Computed values

Formula	Case	Functional	Remark	Energy of the heaped or upright form less the flat-lying form [eV]
Ti4/Ru(0001)	prior to any reaction with the substrate	PBEsol	the same calculation in r2SCAN+rVV10 missed its lab check	3.74
a 4-atom Au cluster on bare TiN(100)	unreacted with the surface	PBEsol	the same calculation in r2SCAN+rVV10 missed its lab check; a larger cell may hold a lower, longer shape	0.72
Mo2 cluster on a (101)-oriented α-cristobalite SiO2 substrate with an areal density of 4.9 Si-CH3/nm²	prior to any reaction with the substrate	PBEsol	the same calculation in r2SCAN+rVV10 missed its lab check; rests on an intact structure that is metastable against reacting with the surface; the flat form isn't level	-0.16
Ag_n cluster (n = 6) adsorbed on a 1T-phase HfS2 monolayer	prior to any reaction with the substrate	r²SCAN+rVV10	this method missed its lab check	-0.46
Au2/Cu(111)	prior to any reaction with the substrate	PBEsol	the same calculation in r2SCAN+rVV10 missed its lab check	1.55
Ag_4/H:Si(100)-(2×1), each dimer atom singly H-capped	prior to any reaction with the substrate	r²SCAN+rVV10	this method missed its lab check; rests on an intact structure that is metastable against reacting with the surface; the flat form isn't level	0.14
Rh_6 cluster on the clean wurtzite ZnO(10-10) surface	prior to any reaction with the substrate	HSE06+D3(BJ)//r²SCAN+rVV10	the same calculation in r2SCAN+rVV10 missed its lab check; rests on an intact structure that is metastable against reacting with the surface; the program warned about an electronic state; the flat form isn't level	-0.45
a 2-atom Ti cluster on monolayer h-BN	unreacted with the surface	rev-vdW-DF2	the same calculation in r2SCAN+rVV10 missed its lab check	1.03
cluster of 4 Mo atoms on the clean Ta termination of θ-TaN(0001)	prior to any reaction with the substrate	r²SCAN+rVV10	this method missed its lab check; the slab's magnetism may be an artefact	1.89
Co_4 on clean GaN(10-10)	prior to any reaction with the substrate	rev-vdW-DF2	the same calculation in r2SCAN+rVV10 missed its lab check; the flat form isn't level	0.35
Ru_5 on clean TiC(100)	prior to any reaction with the substrate	PBEsol	the same calculation in r2SCAN+rVV10 missed its lab check	0.64
Cu6/Rh(111)	prior to any reaction with the substrate	r²SCAN+rVV10	this method missed its lab check; the slab's magnetism may be an artefact	0.98
Rh_n cluster (n = 6) adsorbed on a 1T-phase PtSe2 monolayer	prior to any reaction with the substrate	rev-vdW-DF2	the same calculation in r2SCAN+rVV10 missed its lab check; rests on an intact structure that is metastable against reacting with the surface; the flat form isn't level	-0.72
a 6-atom Al cluster on bare MgO(100)	unreacted with the surface	HSE06+D3(BJ)//r²SCAN+rVV10	the same calculation in r2SCAN+rVV10 missed its lab check	0.15
supported In_5 cluster on bare α-Al2O3(0001)	prior to any reaction with the substrate	PBEsol	the same calculation in r2SCAN+rVV10 missed its lab check; the flat form isn't level	0.35
Ta_3 cluster adsorbed on a freestanding MoS2 monolayer with a top-side S vacancy concentration of 1/16	prior to any reaction with the substrate	r²SCAN+rVV10	this method missed its lab check; rests on an intact structure that is metastable against reacting with the surface; the flat form isn't level	1.01